Calculated properties

monoclinic Mo₂NbTe₆ [C2/m]
functional: r2SCAN+rVV10
avg. NN distance at the Nb site (10 neighbors): 2.968 angstrom